First-principles data

wet-etch step in which aqueous OH⁻ breaks the Si-O bond of SiF2-O in a SiF2O(SiH2O) ring model of strained SiO2, associative attack at 1 molar etchant, with 3 more water molecules included explicitly | PBE0-D3(BJ)/SMD//B3LYP-D4 (remark: this method missed its lab check; rough, as its top isn't a saddle) | free energy of activation ΔG_act (25 °C, max. rise from reactants or any prior minimum) 37.0 kJ/mol | log₁₀(k_TST/s⁻¹) per bond (25 °C, [etchant] = 1 M) 6.3
the aqueous cleavage of the Ge-Ge bond of GeH2(GeH3)-GeH3 (a cluster model of germanium) by HF with HCl, 3 further explicit waters, etchant at 1 mol/L, its parts already together, direct path with no adduct | ωB97M-V/C-PCM//B3LYP-D4 (remark: this method missed its lab check; ωB97M-V's barriers for Ge and SiGe are far above those from measured etch rates) | free energy of activation ΔG_act (25 °C, max. rise from reactants or any prior minimum) 173.8 kJ/mol | base-10 logarithm of the per-bond Eyring rate in s⁻¹ at 25 °C and a pre-associated etchant concentration of 1 mol L⁻¹ -17.7
cleavage of the Si–C bond in SiF3-CH2SiH3 (model cluster for SiC or SiCO) by aqueous F⁻, associative attack at 1 molar etchant, with 3 more water molecules included explicitly | PBE0-D3(BJ)/SMD//B3LYP-D4 (remark: this method missed its lab check) | free energy of activation ΔG_act (25 °C, max. rise from reactants or any prior minimum) 116.0 kJ/mol | log₁₀(k_TST/s⁻¹) per bond (25 °C, [etchant] = 1 M) -7.5
Si-O scission by HOAc (aqueous, SiO2 modeled as the cluster Si(OH)2F-OSiH3), associative attack at 1 molar etchant, with 3 more water molecules included explicitly | ωB97M-V/C-PCM//B3LYP-D4 (remark: this method missed its lab check) | free energy of activation ΔG_act (25 °C, max. rise from reactants or any prior minimum) 78.3 kJ/mol | log₁₀(k_TST/s⁻¹) per bond (25 °C, [etchant] = 1 M) -0.9
the aqueous cleavage of the Si-O bond of Si(OH)2F-OSiH3 (a cluster model of SiO2) by acid hydrolysis with H3O⁺, 2 further explicit waters, etchant at 1 mol/L, an alternative to the lowest path found, associative path | LC-ωPBE-D3(BJ)/SMD//B3LYP-D4 (remark: this method missed its lab check; the vibrations don't confirm a saddle; probably too high, as the hydronium must stay beside the bond) | free energy of activation ΔG_act (25 °C, max. rise from reactants or any prior minimum) 81.1 kJ/mol
aqueous cleavage of the Ge-O bond of Ge(GeH3)3-OH (a cluster model of germanium) by H2O2 (keeping its O-O bond), plus 3 explicit H2O, etchant conc. 1 M, proceeding directly with no adduct on a path other than the lowest found | PBE0-D3(BJ)/SMD//B3LYP-D4 (remark: this method missed its lab check) | free energy of activation ΔG_act (25 °C, max. rise from reactants or any prior minimum) 104.7 kJ/mol
hydrolytic cleavage of the zirconium–oxygen bond of the ZrO2 model compound Zr(OH)3-OZr(OH)3 facilitated by aqueous NH3, with 3 extra water molecules treated explicitly, 1 mol L⁻¹ etchant, via hydrolysis | PBE0-D3(BJ)/SMD//B3LYP-D4 (remark: this method missed its lab check; rough, as its top isn't a saddle; the metal has fewer neighbors than in many solids, so may react far more easily than its film; the metal may hold too few waters; ωB97M-V's barriers on metals are below measured ones; forms with a further bridge, which can be much lower, were left out) | free energy of activation ΔG_act (25 °C, max. rise from reactants or any prior minimum) 36.9 kJ/mol | log₁₀(k_TST/s⁻¹) per bond (25 °C, [etchant] = 1 M) 6.3
HF2⁻-induced Si–O scission of Si(NHSiH3)(OSiH3)(OH)-OSiH3 (SiON cluster model) in water, associative attack at 1 molar etchant, with 3 more water molecules included explicitly | r2SCAN-D4/SMD//B3LYP-D4 (remark: this method missed its lab check) | free energy of activation ΔG_act (25 °C, max. rise from reactants or any prior minimum) 38.6 kJ/mol | log₁₀(k_TST/s⁻¹) per bond (25 °C, [etchant] = 1 M) 6.0
reaction in water of the HF2⁻ anion with the silicon nitride model compound Si(NH2)3-NH2 to break the Si–N bond, 3 added explicit waters, c(etchant) = 1 mol/L, associative path instead of the lowest path located | DLPNO-CCSD(T)/CBS//B3LYP-D4 plus ωB97M-V/SMD solvation (remark: this method missed its lab check; ωB97M-V's Si-N barriers are far below those from measured etch rates) | free energy of activation ΔG_act (25 °C, max. rise from reactants or any prior minimum) 48.4 kJ/mol
Si-O scission by H3PO4 (aqueous, HSQ cluster model SiH(OSiH3)2-OSiH3), associative attack at 1 molar etchant, with 3 more water molecules included explicitly | ωB97M-V/C-PCM//B3LYP-D4 (remark: this method missed its lab check) | free energy of activation ΔG_act (25 °C, max. rise from reactants or any prior minimum) 80.1 kJ/mol | log₁₀(k_TST/s⁻¹) per bond (25 °C, [etchant] = 1 M) -1.2
oxidation of the Si-Si bond in the silicon cluster model Si(SiH3)F2-SiH3 by H2SO5 in aqueous solution, 3 further explicit waters, etchant at 1 mol/L, its parts already together, an alternative to the lowest path found, one-step oxidation | PBE0-D3(BJ)/SMD//B3LYP-D4 (remark: this method missed its lab check; a structure keeps a stray imaginary mode) | free energy of activation ΔG_act (25 °C, max. rise from reactants or any prior minimum) 81.1 kJ/mol
aqueous oxidation of the Si-Si bond of SiH2-SiH2 in the ring SiH2(SiH2)3 (a cluster model of amorphous silicon) by HO2⁻, microsolvated by 3 additional H2O, etchant at 1 M, multistep oxidative route, not the lowest identified | PBE0-D3(BJ)/SMD//B3LYP-D4 (remark: this method missed its lab check) | free energy of activation ΔG_act (25 °C, max. rise from reactants or any prior minimum) 28.6 kJ/mol
aqueous cleavage of the Si-Si bond of SiH3-SiH3 (a cluster model of silicon) by F⁻, associative attack at 1 molar etchant, with 3 more water molecules included explicitly | PBE0-D3(BJ)/SMD//B3LYP-D4 (remark: this method missed its lab check) | free energy of activation ΔG_act (25 °C, max. rise from reactants or any prior minimum) 96.1 kJ/mol | log₁₀(k_TST/s⁻¹) per bond (25 °C, [etchant] = 1 M) -4.0
the aqueous cleavage of the Si-C bond of SiF3-CH3 (a cluster model of a low-k organosilicate) by OH⁻ with N(CH3)4⁺, 3 further explicit waters, etchant at 1 mol/L, its parts already together, associative path | ωB97M-V/C-PCM//B3LYP-D4 (remark: this method missed its lab check) | free energy of activation ΔG_act (25 °C, max. rise from reactants or any prior minimum) 148.2 kJ/mol | base-10 logarithm of the per-bond Eyring rate in s⁻¹ at 25 °C and a pre-associated etchant concentration of 1 mol L⁻¹ -13.2
Si-O bond breaking by H2O2(aq), without O-O scission, in SiO2 modeled as a Si(OH)3-OSi(OH)3 cluster, associative attack at 1 molar etchant, with 3 more water molecules included explicitly | ωB97M-V/SMD//B3LYP-D4 (remark: this method missed its lab check) | free energy of activation ΔG_act (25 °C, max. rise from reactants or any prior minimum) 75.2 kJ/mol | log₁₀(k_TST/s⁻¹) per bond (25 °C, [etchant] = 1 M) -0.4 | log k_2 (Eyring, per bond, k_2 in M⁻¹ s⁻¹, 25 °C, infinite dilution) -0.4
Si nitride Si-N bond cleavage by HF + H3O⁺ (Si(NHSiH3)2(OH)-NHSiH3 cluster, water as solvent), with 3 extra waters treated explicitly, 1 mol L⁻¹ preassembled etchant, via an associative path other than the lowest path identified | PBE0-D3(BJ)/SMD//B3LYP-D4 (remark: this method missed its lab check; ωB97M-V's Si-N barriers are far below those from measured etch rates) | free energy of activation ΔG_act (25 °C, max. rise from reactants or any prior minimum) 40.3 kJ/mol
Si-N cleavage reaction in the SiN_x wet etch by aqueous HF (model cluster Si(NHSiH3)(NH2)2-NH2), 3 added explicit waters, c(etchant) = 1 mol/L, associative path instead of the lowest path located | PBE0-D3(BJ)/SMD//B3LYP-D4 (remark: this method missed its lab check; ωB97M-V's Si-N barriers are far below those from measured etch rates) | free energy of activation ΔG_act (25 °C, max. rise from reactants or any prior minimum) 23.8 kJ/mol
F⁻-induced Nb–N scission under aqueous conditions in the NbO(OH)2-NHNbO(OH)2 cluster model of an oxidized niobium nitride surface, 3 additional explicit H₂O, etchant at 1 mol L⁻¹, path starting with binding of the new group at the metal center | PBE0-D3(BJ)/SMD//B3LYP-D4 (remark: this method missed its lab check; the vibrations don't confirm a saddle; the metal has fewer neighbors than in many solids, so may react far more easily than its film; the metal may hold too few waters; ωB97M-V's barriers on metals are below measured ones; forms with a further bridge, which can be much lower, were left out) | free energy of activation ΔG_act (25 °C, max. rise from reactants or any prior minimum) 43.3 kJ/mol | log₁₀(k_TST/s⁻¹) per bond (25 °C, [etchant] = 1 M) 5.2
aqueous cleavage of the Si-O bond of Si(OH)3-OH by HF with HCl, extra explicit H2O: 3, etchant: 1 mol/L, preassociated, mechanism: associative | PBE0-D3(BJ)/SMD//B3LYP-D4 (remark: this method missed its lab check) | free energy of activation ΔG_act (25 °C, max. rise from reactants or any prior minimum) 59.4 kJ/mol | base-10 logarithm of the per-bond Eyring rate in s⁻¹ at 25 °C and a pre-associated etchant concentration of 1 mol L⁻¹ 2.4
aqueous cleavage of the Sn-O bond of Sn(OH)3-OSi(OH)3 (a cluster model of a silicate of Sn) by acid hydrolysis with H3O⁺, with 3 extra water molecules treated explicitly, 1 mol L⁻¹ etchant, via hydrolysis | ωB97M-V/C-PCM//B3LYP-D4 (remark: this method missed its lab check; the metal has fewer neighbors than in many solids, so may react far more easily than its film; the metal may hold too few waters; ωB97M-V's barriers on metals are below measured ones; forms with a further bridge, which can be much lower, were left out) | free energy of activation ΔG_act (25 °C, max. rise from reactants or any prior minimum) 57.7 kJ/mol | log₁₀(k_TST/s⁻¹) per bond (25 °C, [etchant] = 1 M) 2.7
Si(OSiH3)(GeH3)2-GeH3 + HF2⁻(aq) (Si–Ge cleavage, cluster model of SiGe under native oxide), associative attack at 1 molar etchant, with 3 more water molecules included explicitly | r2SCAN-D4/SMD//B3LYP-D4 (remark: this method missed its lab check; rough, as its top isn't a saddle; ωB97M-V's barriers for Ge and SiGe are far above those from measured etch rates) | free energy of activation ΔG_act (25 °C, max. rise from reactants or any prior minimum) 62.1 kJ/mol | log₁₀(k_TST/s⁻¹) per bond (25 °C, [etchant] = 1 M) 1.9
aqueous cleavage of the Ge-Si bond of Ge(OSiH3)2(SiH3)-SiH3 (a cluster model of SiGe under its native oxide) by HF, plus 3 explicit H2O, etchant conc. 1 M, proceeding directly with no adduct on a path other than the lowest found | ωB97M-V/C-PCM//B3LYP-D4 (remark: this method missed its lab check; ωB97M-V's barriers for Ge and SiGe are far above those from measured etch rates) | free energy of activation ΔG_act (25 °C, max. rise from reactants or any prior minimum) 168.6 kJ/mol
aqueous cleavage of the Si-N bond of SiF3-NHSiH3 (a cluster model of silicon nitride) by NH2OH (by its O), 3 added explicit waters, c(etchant) = 1 mol/L, associative path instead of the lowest path located | LC-ωPBE-D3(BJ)/SMD//B3LYP-D4 (remark: this method missed its lab check; rough, as a constrained structure stands in for a saddle; ωB97M-V's Si-N barriers are far below those from measured etch rates) | free energy of activation ΔG_act (25 °C, max. rise from reactants or any prior minimum) 45.0 kJ/mol
water attack on cluster-modeled GaN (GaCl2(H2O)-NH2) with Ga-N bond rupture in aqueous solution, hydrolytic cleavage in neat water with 3 additional explicit waters | r2SCAN-D4/SMD//B3LYP-D4 (remark: this method missed its lab check; the metal has fewer neighbors than in many solids, so may react far more easily than its film; the metal may hold too few waters; ωB97M-V's barriers on metals are below measured ones) | free energy of activation ΔG_act (25 °C, max. rise from reactants or any prior minimum) 45.2 kJ/mol | log₁₀(k_TST/s⁻¹) per bond (pure H₂O, 25 °C) 4.9